DFT results

Ir1 Y2 Zn1 (space group #225) / DFT-r2SCAN / Re(ε) at 633 nm: 0.07 / imaginary part of the dielectric constant at a wavelength of 633 nm: 5.5
Br10 Cu3 K4 (space group #139) / r2SCAN+U+rVV10 / mean atoms-in-molecules (AIM) basin volume for K: 21.9 Å3 / mean atoms-in-molecules (AIM) basin volume for Cu: 11.4 Å3 / mean atoms-in-molecules (AIM) basin volume for Br: 34.2 Å3